Simulation summary

1. C-type Y2O3, complex of zirconium replacing yttrium and calcium replacing yttrium (ZrY–CaY), charge -1, spin 1/2, on the Y site with 6 O at a mean 2.28 Å and the Y site with 6 O at a mean 2.28 Å, about C1 symmetry, nucleus: O with 1 Zr at 2.15 Å and 3 Y at 2.24 to 2.34 Å, 2.15 Å from the atom with the most spin: HSE06 isotropic part of the ¹⁷O hyperfine tensor -13.3 MHz, ¹⁷O anisotropic hfi parameter (A∥ − a)/2 -5.10 MHz, eQV_zz/h at the ¹⁷O nucleus -0.99 MHz, quadrupolar asymmetry parameter ηQ 0.21, spin density integrated over the atom's Voronoi cell 0.080 electrons, l = 0 projected spin population in the atom's PAW sphere 0.002 electrons
2. o-HfO2 (Pca21), complex of titanium replacing hafnium and silicon replacing hafnium (TiHf–SiHf), charge 0, C1 symmetry, local vibrational mode: the only one, mostly of atoms other than the defect's Si: PBEsol at r²SCAN's lattice (remark: its lab check passed, but had no case like this; may lie within the host's longitudinal optical band) harmonic frequency 796 1/cm
3. amorphous In-Ga-Zn-O (In:Ga:Zn = 10:1:1), H atom (of a hydroxyl; nearest O at 0.975 and 2.35 Å; its O has In at 2.30 Å (which has 6 O), In at 2.31 Å (6 O)) at interstitial H (charge -1; as a hydroxyl; nearest metals In at 2.7 Å, In at 2.8 Å, Zn at 2.9 Å, In at 3.2 Å and In at 3.3 Å): LAK on r²SCAN geometries (remark: such values missed their lab check, which had only other elements; a learned potential made the glass; it may ionize in a larger cell; metals trap two of the electrons, and in HSE06 such forms are almost never as stable as charge +1) ²H NMR quadrupolar coupling parameter C_Q 0.280 MHz, ηQ 0.06
4. SnF4 surface with (001) orientation, ligand transfer F* + AlCl(CH3)2 → CH3* + AlFCl(CH3), which hands CH3 to a top Sn atom (originally bonded to 6 F), 1.65 nm² cell: r²SCAN+rVV10 (remark: not checked against measurements) reactant adsorption energy before reaction (negative means binding) -0.92 eV, overall reaction energy, separated reactants to separated products -1.84 eV, energy of the adsorbed product state with respect to the separated reactants -3.04 eV, product desorption energy 1.20 eV
5. a single Co adatom on one layer of pseudomorphic Pd on Cu(111): RPBE (remark: not checked against measurements; the adatom is metastable, as it's lower once it enters or rearranges the surface; the adatom is partly embedded, or the surface buckles under it; the added element's arrangement is assumed) hopping diffusion barrier E_hop along the lowest-barrier direction 0.122 eV
6. α-Al2O3, tantalum replacing aluminum (TaAl), charge +1, spin 1/2, about C1 symmetry, nucleus: O with 3 Al at 1.84 to 2.01 Å and 1 Ta at 1.99 Å, 1.99 Å from the atom with the most spin: r²SCAN on HSE06 geometries eQV_zz/h at the ¹⁷O nucleus 1.70 MHz, spin density integrated over the atom's Voronoi cell 0.071 electrons
7. trigonal Ni2Al3 (P-3m1), germanium diffusing by the vacancy mechanism, on Al's site, paired with a vacancy of Al: r²SCAN Bader charge of Ge in the lowest-energy configuration -0.37 e, μ(Ge) in the lowest-energy state 0 μ_B, ΔV_rel (ground state) -5.7 Å³, nearest germanium-nickel separation in the lowest-energy state 2.40 Å, nearest germanium-aluminum separation in the lowest-energy state 2.72 Å
8. AlN, ruthenium replacing aluminum (RuAl), charge -1, spin 1, about C3v symmetry, nucleus: N with 3 Al at 1.86 Å and 1 Ru at 2.13 Å, 2.13 Å from the atom with the most spin: HSE06 (remark: the ground state is unsure) isotropic part of the nitrogen-14 hyperfine tensor -1.66 MHz, dipolar hyperfine coupling T of ¹⁴N (A∥ = A_iso + 2T) -0.70 MHz, ¹⁴N quadrupole coupling constant e²qQ/h 1.73 MHz, quadrupolar asymmetry parameter ηQ 0.00, spin density integrated over the atom's Voronoi cell 0.009 electrons, l = 0 projected spin population in the atom's PAW sphere -0.001 electrons
9. O vacancy occupied by one H in amorphous indium–gallium–tin–zinc oxide with In:Ga:Sn:Zn = 2:1:1:2, mean over sites: DD-PBE0 (remark: a learned potential made the glass; not checked against measurements) lowest barrier for a single H hop between metal atoms, charge state +1 1.52 eV
10. Y(OH)2(H2O)–OY(OH)2(H2O) + H3O⁺(aq) (Y–O acid hydrolysis, Y2O3 cluster model), 3 further explicit waters, etchant at 1 mol/L, hydrolysis: PBE0-D3(BJ)/SMD//B3LYP-D4 (remark: this method missed its lab check; the metal has fewer neighbors than in many solids, so may react far more easily than its film; the metal may hold too few waters; ωB97M-V's barriers on metals are below measured ones; forms with a further bridge, which can be much lower, were left out) largest free energy barrier at 25 °C measured from the reactants or any preceding minimum 31.1 kJ mol⁻¹, per-bond log10 TST rate (rate in s⁻¹) for 1 M etchant at T = 25 °C 7.3
11. amorphous GaZnO_x (Ga/Zn = 1/2), O atom (bonded to 1 Ga and 3 Zn at 1.82 to 2.40 Å), defect-free, quenched sample 4: r²SCAN with semicore states (remark: such values missed their lab check; a learned potential made the glass) ¹⁷O C_Q 4.39 MHz
12. clean (10-10)-oriented GaN surface, reaction N2H4(g) → NH2* + NH2* (dissociative adsorption; NH2 goes to the Ga atom and NH2 to the N atom) at two top atoms that face each other across a trough (bare Ga and bare N), 1.32 nm² cell: transition-state theory on r²SCAN+rVV10 (remark: this method missed its lab check on barriers) common logarithm of the barrier-crossing frequency per free site, in s⁻¹, from the gas at 1 Torr and 700 °C 0.7, common logarithm of the barrier-crossing frequency per free site, in s⁻¹, from the gas at 1 Torr and 900 °C 1.0, common logarithm of the barrier-crossing frequency per free site, in s⁻¹, from the gas at 1 Torr and 1100 °C 1.3, log10[k(700 °C)/s⁻¹], starting from the adsorbed state 2.1, log10[k(900 °C)/s⁻¹], starting from the adsorbed state 4.3, log10[k(1100 °C)/s⁻¹], starting from the adsorbed state 5.8
13. amorphous In-Ga-Zn-O (In:Ga:Zn = 1:1:4), O atom (bonded to 1 In, 2 Ga and 1 Zn at 1.86 to 2.17 Å), defect-free, quenched sample 6: LAK on r²SCAN geometries (remark: such values missed their lab check; a learned potential made the glass) ¹⁷O C_Q -2.14 MHz
14. Al2O3 on (0001) GaN, Ga atom (bonded to 4 N at 1.91 to 2.05 Å; 3.2 Å from the defect's centre; 4.3 Å into the GaN from the interface at the N face (000-1) of GaN) at a Ga vacancy (charge +3; 4.2 Å into the GaN from the interface at the N face (000-1) of GaN) in a stack: HSE06 (remark: one small model of the interface; the glass has partly ordered; atoms move off their sites) ground-state IAO charge of Ga 0.87 e
15. W on Hf's site near the interface of monoclinic HfO2(001) on amorphous SiO2, 1.1 Å into the monoclinic HfO2 from interface 2, at a site bonded to 7 O: HISS (remark: one site in one model; includes a wider rearrangement of the stack; the same calculation in HSE06 missed its lab check) Fermi level above the monoclinic HfO2 VBM at which charge states -1 and -2 have equal formation energy 6.35 eV, Fermi level above the monoclinic HfO2 VBM at which charge states -2 and -3 have equal formation energy 6.40 eV
16. reaction of SiH(OCH3)3 with H2 to form SiH2(OCH3)2 and CH3OH in the gas phase: transition-state theory with Eckart tunneling on PW6B95-D3(BJ)//ωB97X-D3(BJ) (remark: the same calculation in ωB97M-V missed its lab check on rates) decadic logarithm of the reaction rate constant in cm³ per molecule per second at 100 °C in the high-pressure limit -42.7, decadic logarithm of the reaction rate constant in cm³ per molecule per second at 200 °C in the high-pressure limit -36.4, decadic logarithm of the reaction rate constant in cm³ per molecule per second at 300 °C in the high-pressure limit -32.2, decadic logarithm of the reaction rate constant in cm³ per molecule per second at 400 °C in the high-pressure limit -29.3